compound	space group	case	method	remark	result
Co4ZnGa3	P4/mmm	-	HISS	-	electronic DOS in a window of about ±0.2 eV centered on the Fermi energy 0.163 states/eV per atom; arithmetic mean of the Voigt and Reuss shear moduli 121.5 GPa; isotropic Young's modulus in the Voigt–Reuss–Hill (VRH) scheme 305.3 GPa; c11 347.8 GPa; c12 144.9 GPa; c13 140.5 GPa
Ni3N	P6322	-3% uniaxial strain along [11-20]	vdW-DF-cx	-	electronic DOS in a window of about ±0.2 eV centered on the Fermi energy 0.605 states/eV per atom
As4BiLa5	I4/mmm, No. 139	under uniaxial strain of -3% in the [110] direction	revTPSS	-	electronic DOS in a window of about ±0.2 eV centered on the Fermi energy 0.107 states/eV per atom; E(ε) − E(0) 15.13 meV per atom; uniaxial normal stress (compression negative) -5.451 GPa
BaLaO	P4/nmm, No. 129	-	r2SCAN+rVV10	-	electronic DOS in a window of about ±0.2 eV centered on the Fermi energy 1.157 states/eV per atom
AuBiSr	P-6m2, No. 187	-	WC	-	electronic DOS in a window of about ±0.2 eV centered on the Fermi energy 0.310 states/eV per atom; Fermi velocity averaged over the Fermi surface 3.966 10⁵ m/s
Fe2Mn2Pd3	Imm2, No. 44	+4.5% shear, axes [100] and [010]	GGA-PBEsol	doubtful	electronic DOS in a window of about ±0.2 eV centered on the Fermi energy 0.954 states/eV per atom; spin polarisation of the electronic states near the Fermi level 7.74 %; largest single-site spin moment (m_max) 2.507 μ_B; E(ε) − E(0) 9.092 meV per atom; shear stress σ_s 5.118 GPa
CoFe2Pd3	P2/m, No. 10	-	DFT-LDA	-	electronic DOS in a window of about ±0.2 eV centered on the Fermi energy 0.886 states/eV per atom; spin polarisation of the electronic states near the Fermi level -66.33 %; largest single-site spin moment (m_max) 2.861 μ_B
GaNi2Ti	P4/mmm, No. 123	in the TiNi2Al lattice	DFT-LDA	-	electronic DOS in a window of about ±0.2 eV centered on the Fermi energy 0.848 states/eV per atom; Fermi velocity averaged over the Fermi surface 3.012 10⁵ m/s
CaF6In	Fm-3m, No. 225	+3% biaxial strain in (001), no Poisson relaxation	r²SCAN	doubtful: the average over energy may be far from the value at the Fermi level itself, and can even change the other way	electronic DOS in a window of about ±0.2 eV centered on the Fermi energy 1.811 states/eV per atom
MgRu4Ti3	R-3m, No. 166	-1% (0001) biaxial strain	r²SCAN	-	electronic DOS in a window of about ±0.2 eV centered on the Fermi energy 0.655 states/eV per atom; E(ε) − E(0) 2.737 meV per atom; mean biaxial stress (tension positive) -3.060 GPa
PtTe	P6_3/mmc, No. 194	in the MgTe lattice	SCAN	-	electronic DOS in a window of about ±0.2 eV centered on the Fermi energy 0.671 states/eV per atom; Fermi velocity averaged over the Fermi surface 5.711 10⁵ m/s
CoPdNiSi6	P3m1	-	vdW-DF-cx	-	electronic DOS in a window of about ±0.2 eV centered on the Fermi energy 0.214 states/eV per atom
CrHfN	P4/nmm, No. 129	-	HSE	-	electronic DOS in a window of about ±0.2 eV centered on the Fermi energy 0.330 states/eV per atom
ordered NbS1.5Te0.5	-	freestanding sheet, uniaxial ε = -0.8% along the shortest lattice translation	r²SCAN	-	electronic DOS in a window of about ±0.2 eV centered on the Fermi energy 0.778 states/eV per atom; E(ε) − E(0) 0.727 meV per atom; σ_2D (uniaxial, tensile positive) -0.537 N/m
Al3Cu2Pd	P4/mmm, No. 123	-1.6% (001) biaxial strain	DFT-LDA	-	electronic DOS in a window of about ±0.2 eV centered on the Fermi energy 0.218 states/eV per atom
Zr3NO	R-3	-	DFT-LDA	-	electronic DOS in a window of about ±0.2 eV centered on the Fermi energy 0.499 states/eV per atom
Mo2S3	P2_1/m, No. 11	+2.25% (001) biaxial strain	GFN1-xTB (tight binding)	doubtful: it relaxed to a cell whose proportions differ from the given one's by over 8%	electronic DOS in a window of about ±0.2 eV centered on the Fermi energy 0.280 states/eV per atom; E(ε) − E(0) 8.564 meV per atom; mean biaxial stress (tension positive) 3.122 GPa
Zr2WTi2C5	R3m	-	r²SCAN	-	electronic DOS in a window of about ±0.2 eV centered on the Fermi energy 0.220 states/eV per atom
SnReS4	C2/m	-	DFT-LDA	-	electronic DOS in a window of about ±0.2 eV centered on the Fermi energy 0.822 states/eV per atom; spin polarisation of the electronic states near the Fermi level 18.10 %; largest single-site spin moment (m_max) 0.419 μ_B
TiPtGeSi	Pmn21	-	GGA-PBEsol	-	electronic DOS in a window of about ±0.2 eV centered on the Fermi energy 0.401 states/eV per atom
MnO6Pb2Re	Fm-3m, No. 225	-	DFT-LDA	doubtful	electronic DOS in a window of about ±0.2 eV centered on the Fermi energy 0.425 states/eV per atom; spin polarisation of the electronic states near the Fermi level -6.01 %; largest single-site spin moment (m_max) 3.044 μ_B
AlCuRh2	P2/m, No. 10	-	LAK	-	electronic DOS in a window of about ±0.2 eV centered on the Fermi energy 0.574 states/eV per atom
Cu2Ni3Zn3	Immm, No. 71	-	vdW-DF3-opt1	-	electronic DOS in a window of about ±0.2 eV centered on the Fermi energy 0.389 states/eV per atom
NiRhScSn	I-4m2, No. 119	in the ScRhPtSn lattice	LDA (VWN)	doubtful: the average over energy may be far from the value at the Fermi level itself, and can even change the other way	electronic DOS in a window of about ±0.2 eV centered on the Fermi energy 0.764 states/eV per atom